We ran HSE06-D3(BJ)//r2SCAN+rVV10 on an inhibitor layer of bis(dimethylamino)dimethylsilane (bound by SiMe2(NMe2)2 + H* → SiC4H12N* + C2H7N) on β-Si3N4(0001) with 6.0 OH and 6.0 NH per nm² (1.50 nm² cell) (remark: r2SCAN+rVV10 missed its lab check on layers' densities and losses; the slab has a lower form) and found that its saturation coverage (until sites run out or further molecules gain over 0.6 eV less than the first) is 2.0 molecules per nm².
We ran rev-vdW-DF2//r2SCAN+rVV10 on an inhibitor layer of ethanethiol (bound by EtSH + OH* → C2H5S* + H2O) on amorphous HfO$_{2}$ with 6.7×10¹⁴ OH/cm² (1.19 nm² surface unit cell) (remark: r2SCAN+rVV10 missed its lab check on layers' densities and losses; one patch of a glass that a learned potential made) and found that its saturation coverage (until sites run out or further molecules gain over 0.5 eV less than the first) is 3.3 molecules per nm².
When an inhibitor layer of butyl(dimethylamino)dimethylsilane (bound by SiMe2(nBu)(NMe2) → SiC8H20N* + ½ H2) on clean (110) facet of Mo (1.54 nm² surface unit cell) is calculated with RPBE//r2SCAN+rVV10 (remark: r2SCAN+rVV10 missed its lab check on layers' densities and losses), the saturation coverage (until sites run out or further molecules gain over 1.3 eV less than the first) is 2.0 molecules per nm².
When an inhibitor layer of (dimethylamino)trimethylsilane (bound by SiMe3(NMe2) → SiC5H14N* + ½ H2) on clean (110) facet of Cu (1.08 nm² surface unit cell) is calculated with rev-vdW-DF2//r2SCAN+rVV10 (remark: r2SCAN+rVV10 missed its lab check on layers' densities and losses), the saturation coverage (until sites run out or further molecules gain over 0.5 eV less than the first) is 1.9 molecules per nm².